equilibrium [Au(SO$_{4}$)(H$_{2}$O)$_{3}$]⁺ + SO$_{4}$²⁻ ⇌ [Au(SO$_{4}$)$_{2}$(H$_{2}$O)$_{2}$]⁻ + H$_{2}$O in aqueous solution, ligand, in any protonation state: sulfate by r2SCAN-D4/SMD//B3LYP-D4 with 12 explicit outer waters (remark: the same calculation in ωB97M-V/SMD missed its lab check; the method's mean absolute error on like measurements is 2.9 log units) → common logarithm of the equilibrium binding constant at 25 °C -0.2